Simulation summary

Q: What does HSE06 give for a neutral Te antisite on the Sb site in Ba4SbTe2Br (I4/mmm, no. 139) (40 atoms per supercell, pure elements as reference) (remark: doubtful: it includes the strain energy of another functional's geometry)?
A: The formation enthalpy is -1.0 eV.

Task: estimate the PBEsol result for the neutral Sn vacancy (site 3 of 3) in ordered Sn0.1875Ge0.4375Si0.375 (Cm, no. 8) (32 atoms per supercell, pure elements as reference).
Answer: formation enthalpy 1.4 eV

Task: estimate the SevenNet-0 (machine-learned potential) result for the neutral Ga vacancy (site 2 of 3) in Ga5AlN6 (C222, no. 21) (24 atoms per supercell, pure elements as reference).
Answer: formation enthalpy 7.3 eV

Q: What does r²SCAN give for the neutral As vacancy (4-fold site) in CsMg2Zn2As3 (P-4m2, no. 115) (32 atoms per supercell, pure elements as reference)?
A: The formation enthalpy is 2.7 eV.